Ba<sub>2</sub>CuFeO<sub>3</sub>S [P4/nmm], (100) biaxial strain, ε<sub>∥</sub> = -3.6%, ε<sub>⊥</sub> = 0 by PBEsol → density of states within about 0.4 eV of the Fermi energy 0.356 states/eV per atom, spin polarization near E<sub>F</sub> -64.96 %, max. atomic spin moment m<sub>s</sub> 3.364 μ_B, E<sub>strain</sub> 28.32 meV per atom, mean biaxial stress (tension positive) -8.559 GPa